Calculated properties

r2SCAN+rVV10 run on non-crystalline SiO₂ of normal mass density from a bond-switching simulation, one Ar atom, single-cell bottleneck in a ring containing 8 silicon and 8 oxygen atoms, center-to-nearest-atom distance 2.03 Å in the pristine glass, closest approach 2.62 Å between Ar and O, evaluated at the transition state (remark: the glass is a bond-switching model) finished: highest harmonic frequency of the guest (host atoms fixed) = 260 cm-1, 2nd highest harmonic normal-mode frequency of the gas species with the glass network fixed = 110 cm-1
HISS run on near-interface oxygen vacancy in a-HfO₂/a-In₃GaZn₂O₈, d = 3.4 Å from interface 2 into a-HfO₂, local coordination 4 × Hf (remark: one site in one model; shallow levels aren't counted; a lower structure may be missing) finished: stable charge state across the a-In₃GaZn₂O₈ band gap = 2 e
PBEsol on r2SCAN geometries run on scandium trialuminide (space group Pm3̄m, No. 221), silver diffusing by the vacancy mechanism, on the Al sublattice, in a pair with one Al vacancy (remark: the same calculation in r2SCAN missed its lab check) finished: activation energy for diffusion with a frozen-in vacancy concentration = 1.17 eV
harmonic transition-state theory on optB88-vdW//rev-vdW-DF2 run on dissociation of adsorbed SiH₂CH₃ into adsorbed SiHCH₃ and adsorbed H on the Si-terminated (021) surface of C49-TiSi₂ (indexed with a < c < b) (remark: the same calculation in rev-vdW-DF2 missed its lab check on barriers) finished: log10 kf(200 °C) in s⁻¹ = 8.5, log10 kf(300 °C) in s⁻¹ = 9.2, log10 kf(400 °C) in s⁻¹ = 9.8, log10 of the site-normalized backward rate constant in s⁻¹ at unit coverages, 300 °C = 9.1
r2SCAN+rVV10 run on AlN(10-10), with one F on each top Al and one H on each top N, after adsorbing 2.2 HF per nm², removal of one surface atom as AlF3(g), 0.93 nm² supercell (remark: not checked against measurements; a rebuilt layer, which a real surface needn't reach; an upper bound) finished: removal energy of the most easily removed site found, with surface species providing any ligands = 4.90 eV
HSE06 on r2SCAN geometries run on amorphous indium gallium zinc oxide with an atomic ratio of In:Ga:Zn = 2:1:1, O atom (bonded to 2 In and 2 Zn; 3.21 Å from the defect) at interstitial H (charge -1; as H on metal; nearest metals Zn at 1.7 Å, In at 2.0 Å, Ga at 2.7 Å, In at 3.2 Å and In at 3.3 Å) (remark: such values missed their lab check; a learned potential made the glass; usually not the lowest form at this charge) finished: ¹⁷O quadrupolar coupling constant C_Q = -1.89 MHz
harmonic transition-state theory on rev-vdW-DF2 run on surface step MoO₂Cl₂* + Si* → MoO₂Cl* + SiCl* on an Mo(110) slab carrying 16.9 preadsorbed Si atoms per nm², supercell area of 1.12 nm² (remark: this method missed its lab check on clean surfaces' barriers; the surface itself rearranges) finished: log10 of the site-normalized backward rate constant in s⁻¹ at unit coverages, 300 °C = -1.5
r2SCAN+rVV10 run on free-standing ZrO₂ slab (parent phase: tetragonal P42/nmc, orientation: (112), cation layers: 16), Miller indices referred to a 3.6 × 3.6 × 5.2 Å cell, clean surface (remark: not checked against measurements) finished: mean QTAIM charge of the cations in cation plane 7 from the surface (top and bottom averaged) = 2.69 e, mean QTAIM charge of the cations in cation plane 8 from the surface (top and bottom averaged) = 2.69 e
r2SCAN with semicore states run on amorphous form of Ga₂O₃, Ga atom (bonded to 4 O at 1.78 to 1.89 Å), undefected host, quenched structure no. 1 (remark: such values missed their lab check; a learned potential made the glass) finished: ⁷¹Ga NMR quadrupolar coupling parameter C_Q = -26.3 MHz
rev-vdW-DF2 run on an adlayer of atomic Ru on Ru(10-11), 0.93 nm² cell (remark: not checked against measurements; lies above a mixture of thinner and denser layers in rev-vdW-DF2) finished: average formation energy per adsorbed species at 4.3 per square nanometre, referred to solid ruthenium = 0.60 eV, average formation energy per adsorbed species at 7.6 per square nanometre, referred to solid ruthenium = 0.50 eV, average formation energy per adsorbed species at 9.7 per square nanometre, referred to solid ruthenium = 0.30 eV, average formation energy per adsorbed species at 11.9 per square nanometre, referred to solid ruthenium = 0.19 eV
r2SCAN+rVV10 run on (3-aminopropyl)triethoxysilane adsorbed on amorphous Si3N4 with 4.3 NH2 and 4.3 NH per nm², undissociated, 0.43 molecules/nm² (remark: one small patch, and a learned potential made the glass; the surface is metastable, as it has a lower form; a bond of the surface opens) finished: q_ads (Bader, net) = -0.01 e, adsorption-induced vacuum level shift = -0.20 eV
HSE06//r2SCAN+rVV10 run on HCl/Y₂O₃(111) (bixbyite phase, coverage 3.1 nm⁻², clean starting surface), 1.94 nm² supercell (remark: a rebuilt layer, which a real surface needn't reach) finished: E_HOMO of the slab's top half (vs. vacuum level) = -7.02 eV, vacuum-referenced CBM projected on the upper half of the slab = -1.52 eV
ωB97X-D3(BJ) run on gaseous InMeBr⁺, singlet, cation of: bromo(methyl)indium finished: Hirshfeld charge on In = 0.91 e, Hirshfeld (stockholder) charge of the coordinated methyl group = 0.09 e, Hirshfeld charge on Br = -0.01 e
r2SCAN+rVV10 run on W(CO)₆ on the chlorinated monoclinic HfO₂(1̄11) slab, terminal Cl at 2.3 nm⁻² and bridging Cl at 6.9 nm⁻², undissociated, 0.76 molecules/nm² finished: closest-contact distance between adsorbate O and surface Cl atoms not bonded to each other = 3.20 Å
r2SCAN+rVV10//rev-vdW-DF2 run on Al(C₂H₅)₃ on Al/Ni-terminated NiAl(110) in the presence of preadsorbed CO (6.4 × 10¹⁴ cm⁻²), supercell area of 0.94 nm² (remark: the same calculation in rev-vdW-DF2 missed its lab check on clean surfaces) finished: energy of adsorption (negative = exothermic) = -0.87 eV
r2SCAN molecular dynamics run on uncovered W(100) substrate, one impact of a neutral 15 eV He atom, incident along the normal, on a line that passes 0.35 Å from W 1.5 Å below the top and 1.87 Å from W 3.1 Å below the top, slab at 0 K, depths below the host's highest atom, negative above it (remark: one trajectory, not a mean) finished: distance from the projectile to the nearest atom at 0.5 fs = 3.50 Å, distance from the projectile to the nearest atom at 2.9 fs = 3.01 Å, distance from the projectile to the nearest atom at 5.4 fs = 2.59 Å, distance from the projectile to the nearest atom at 7.9 fs = 2.28 Å, distance from the projectile to the nearest atom at 10.6 fs = 1.72 Å, distance from the projectile to the nearest atom at 14.2 fs = 1.15 Å
GGA-PBEsol run on interstitial N in a Mo(110)/m-HfO₂(010)/Mo(110) stack, interface 1, 1.4 Å from the electrode's surface plane, 9.4×10¹³ /cm² (remark: one site in one model) finished: defect-induced gain in Bader electrons of the electrode = -1.15, Bader partial charge of N = -1.56 e
r²SCAN run on tantalum trialuminide (space group I4/mmm, No. 139), glide by [010] on the (001) slip plane, interplanar spacing 2.13 Å at the slip plane (remark: not checked against measurements) finished: unstable stacking fault energy γ_usf with relaxation only normal to the slip plane = 2654 mJ/m², fractional slip displacement at the energy maximum, relaxed only along the plane normal = 0.5, maximum restoring stress, relaxation along the plane normal only = 21.90 GPa
r2SCAN+rVV10//rev-vdW-DF2 run on SiHOC(CH₃)(CHC(CH₃)(O)) on CoSi₂(110) terminated by both Co and Si (remark: the same calculation in rev-vdW-DF2 missed its lab check) finished: formation energy with CH₄(g), H₂O(g), SiH₄(g) and H₂(g) as reference species = 3.23 eV
r²SCAN run on B-tantalum(V) oxide (space group C2/c, No. 15), fluorine in an interstitial position (Fᵢ) finished: Bader charge on F for defect charge state q = -1 = -0.73 e
transition-state theory on r2SCAN+rVV10 run on disordered RuO2 layer on Ru(0001), with 3.8 OH per nm² (a model of ruthenium's native oxide), tricarbonyl(trimethylenemethane)ruthenium adsorbed on a full inhibitor layer of acetic acid (bound by AcOH + OH* → C2H3O2* + H2O; 3.8 per nm²), 1.57 nm² cell, gas at 10 Pa (remark: not checked against measurements; one patch of a glass that a learned potential made; with estimated vibrations) finished: log10 of the equilibrium fractional coverage by the intact molecule at 250 °C, ignoring reactions = -6.1
r2SCAN with HSE06 band edges run on disilicon dinitride oxide (space group Cmc2₁, No. 36), boron incorporated on the oxygen sublattice (B_O), growth conditions chosen to minimise the dopant's formation energy, chemical potentials of -0.51 eV (B) and -4.66 eV (O) referenced to the elements (remark: not checked against measurements) finished: charge-state +2 formation energy (EF at the VB maximum) = 1.51 eV, charge-state +1 formation energy (EF at the VB maximum) = 2.41 eV, charge-state 0 formation energy (EF at the VB maximum) = 4.74 eV, charge-state -1 formation energy (EF at the VB maximum) = 8.43 eV, charge-state -2 formation energy (EF at the VB maximum) = 13.78 eV, energy of defect formation with the Fermi level at the gap centre = 4.74 eV
one-shot HSE06 on r2SCAN+rVV10 orbitals and geometries run on a free-standing (111) film of 5 cation layers cut from monoclinic (P21/c) Hf0.5Zr0.5O2, Hf and Zr in alternate planes, with 3 NH3 taken up on each face per 49 Å² cell (remark: not checked against measurements) finished: specific surface energy (mean of both faces, relative to the crystal and free NH3 at 0 K) = 0.50 J m⁻², E − E_ref (ref.: bulk monoclinic P21/c with isolated NH₃ at 0 K) = 152.5 meV per cation, binding energy per adsorbed NH₃ relative to the pristine film (negative for favorable binding) = -0.810 eV
CCSD(T)//ωB97X-D3(BJ) run on gas-phase dissociative electron attachment e⁻ + RuCpH → RuH + Cp⁻ (remark: not checked against measurements; some of this molecule's thresholds have a large triples correction) finished: reaction threshold energy from thermochemistry at 0 K = 2.27 eV
r2SCAN+rVV10 run on Re(0001) with 5.7 Cl/nm² on the terrace, etch step *ReCl3 + *Cl → ReCl4(g) (the Re is an adatom, and takes Cl from the terrace), 1.05 nm² supercell (remark: the open-shell product is less sure) finished: zero-point correction to the reaction energy to the separated products = -0.04 eV
r²SCAN run on Si₄O₅N₂/Si(001), Si dangling bond (backed by three Si, a centre of the Pb family) near the interface, 0.9 Å into the Si from interface 1, total charge 0, reaction: Si• + HF → Si-F + H (remark: one path at one site in one model; the released atom ends up bonded, not free; not checked against measurements) finished: energy of the initial state with respect to the neutral dangling bond plus free HF = 0.47 eV, relative energy of the final state (zero: separated neutral dangling bond and HF gas molecule) = -0.18 eV, ΔE(∞), reactants and products each at infinite separation = 0.72 eV
r2SCAN-D4/SMD//B3LYP-D4 run on the aqueous cleavage of the Si-O bond of Si(OSiH3)2(OH)-OSiH3 (a cluster model of SiO2) by HF2⁻ with NH4⁺, 3 further explicit waters, etchant at 1 mol/L, its parts already together, associative path (remark: this method missed its lab check) finished: G(product complex) − G(separated reactants) at 25 °C = 17.2 kJ mol⁻¹
HSE run on structural model 2 of SiO₂ on (001)-oriented Si, O atom (bonded to 2 Si at 1.61 to 1.62 Å with an angle of 124°; 5.0 Å into the amorphous SiO2 from the interface) in a stack (remark: one small model of the interface) finished: O IAO charge (ground state) = -0.92 e
r2SCAN+rVV10//rev-vdW-DF2 run on reaction Ni(CH₂CHCH₂)(CH₂CCH₂)* → Ni(CH₂CHCH₂)* + CH₂CCH₂* on Ni-terminated δ-Ni₂Si(100) (axes b < a < c) (remark: this method puts whole depositions too far uphill) finished: ΔE_rxn (species adsorbed separately) = -0.07 eV
PW6B95-D3(BJ)//ωB97X-D3(BJ) run on intermediate in the gas-phase ligand-exchange reaction ScBr₃ + Al(CH₃)₂Cl → ScBr₂Cl + Al(CH₃)₂Br, singlet spin state, old bonds retained alongside the new (remark: not checked against measurements) finished: H − H(separated reactants) at 298 K = -164.9 kJ mol⁻¹
r2SCAN+rVV10 run on wurtzite-structure GaN containing 12.5 at.% strontium and 12.5 at.% tin relative to total cations, stress-free, Ga₃₆Sr₆Sn₆N₄₈ SQS supercell, one configuration, monodomain (remark: not checked against measurements; the gap is narrow, which makes responses unsure) finished: e33 = 0.78 C m⁻², e31 = -0.43 C m⁻², e15 = -0.33 C m⁻², effective piezoelectric stress coefficient e31,f of a clamped film = -0.70 C m⁻²
r2SCAN + spin-orbit coupling + Boltzmann transport with a constant relaxation time run on BaCdGe (space group P6₃/mmc, No. 194), r2SCAN-optimized geometry (remark: the same calculation in r2SCAN missed its lab check on Hall coefficients for a constant mean free path; its Fermi surface is small, so slight doping could change this greatly; the mean Hall coefficient's sign depends on the scattering that is assumed; so anisotropic that a polycrystal's value can lie far from the mean) finished: ordinary low-field Hall coefficient RH for B ∥ a at 295 K (negative for electrons) = 124 ×10⁻¹⁰ m³/C, initial slope dρ_H/dB of the ordinary Hall resistivity at 295 K for B ∥ c (negative if electron-like) = 529 ×10⁻¹⁰ m³/C, ordinary ⟨RH⟩ (295 K, B → 0, orientation average) = 259 ×10⁻¹⁰ m³/C